DFT results

BiMnInO$_6$ in P-31c was studied in r2SCAN+U and HSE06, where its electronic dielectric constant equals 5.57, its vibrational part of the static dielectric constant equals 9.60, its refractive index equals 2.36, its birefringence equals 0.363, its normal-incidence reflectivity from ε$_∞$ equals 0.164 and its α$_{el}$ equals 15.4 Å³ per formula unit.
La$_3$In$_4$Ge in I4/mcm was studied in r2SCAN, where its ħω_p equals 2.2 eV, its r.m.s. band velocity at the Fermi level equals 0.27 ×10⁶ m/s, its spin-summed density of states at the Fermi energy equals 0.73 per eV per atom, its Eliashberg coupling constant λ equals 0.72, its electron–phonon transport coupling constant λ$_{tr}$ equals 0.67 and its phonon energy ħω where cumulative λ$_{tr}$(ω) reaches λ$_{tr}$/2 equals 9.2 meV.
CrPSeS$_3$ in C2/m was studied in r2SCAN+rVV10, where its per-axis rms displacement of Cr atoms from equilibrium at 298 K equals 0.095 Å, its per-axis rms displacement of P atoms from equilibrium at 298 K equals 0.096 Å, its per-axis rms displacement of Se atoms from equilibrium at 298 K equals 0.097 Å and its per-axis rms displacement of S atoms from equilibrium at 298 K equals 0.112 Å.
Within r2SCAN, La$_3$Rh$_2$In$_3$ in C2/m is found to have a Δ$_{SC}$ of 0.071 meV, a superconducting London penetration depth of 83 nm, a coherence length of 840 nm, a γ (with electron-phonon mass enhancement) of 14 mJ/(K² mol of formula units), a spin-summed density of states at the Fermi energy of 0.49 per eV per atom and a ħω_p of 2.9 eV.